DFT results

Task: estimate the PBEsol result for a palladium dopant on a rhodium site (Pd_Rh) (site 1 of 2) in La-Rh-Co compound La8Rh5Co in I-4 (1 in 10).
Answer: mean density of states in a window of roughly ±0.4 eV centred on E_F 0.597 states/eV per atom